We ran r2SCAN+rVV10 on polar orthorhombic (Pca21) Hf0.5Zr0.5O2 with Sr on 3.12% of the cation sites and compensating vacancies on 1.56% of the O sites ((111) film at -3% biaxial strain, one quasi-random Zr16Hf15SrO63 cell, lowest unconstrained path found for polarization reversal in 32 formula units) and found that its transition-state volume per cation is 32.67 Å^3 and its theoretical electronic band gap (at the transition state) is 4.1 eV.

We ran r2SCAN+rVV10 on Sr/Nb co-doped orthorhombic Pbcn Hf0.5Zr0.5O2 with 6.25% Sr and 12.5% Nb on the cation sites (no applied stress, one SQS realization with cell contents Hf13Zr13Nb4Sr2O64) and found that its volume per cation is 35.94 Å^3.